Compound; Space group; System; Theory; Remark; Result
Li3ScBi2; C2/m; -; DFT (LDA); doubtful: the average over energy may be far from the value at the Fermi level itself, and can even change the other way; density of states N(E) averaged over approximately EF ± 0.4 eV 0.245 states/eV per atom
TiMoCu; P4/nmm; -; DFT-r2SCAN; -; density of states N(E) averaged over approximately EF ± 0.4 eV 0.527 states/eV per atom
Pt2Zn3Sn2; P63/mmc; -; optB88-vdW; -; density of states N(E) averaged over approximately EF ± 0.4 eV 0.275 states/eV per atom
Mg4CuO5; I4/mmm; Cu-site Li (LiCu), 1/5 substitution; r²SCAN+D3(BJ); -; "density of states N(E) averaged over approximately EF ± 0.4 eV 0.070 states/eV per atom; degree of spin polarisation around EF -85.29 %; M_tot per cell 5 Bohr magnetons; max. atomic spin moment ms 0.766 Bohr magnetons"